HSE06 ΔSCF on r2SCAN+rVV10 geometries predicts that a surface O atom (bonded to Si, and to Hf of the adsorbate; 0.3 Å below the adsorbate-free surface's top heavy atom) beside the adsorbed product of the step O-HfCl2(OH)* + H2O → O-HfCl(OH)2* + HCl (earlier: HfCl4 binds at O-H and loses Cl as HCl, then H2O replaces the grafted group's Cl with OH, releasing HCl) on α-cristobalite SiO2(101) surface with 4.9 single silanol groups per nm² (surface coverage 0.61 nm⁻²) (remark: its lab check passed, but had no case like this; the product may have lower forms) has an O 1s binding energy (referenced to the vacuum level of the adsorbate-free surface, calibrated to one measured line) of 537.28 eV and an O 1s chemical shift referenced to the substrate's own O 1s line of -0.67 eV.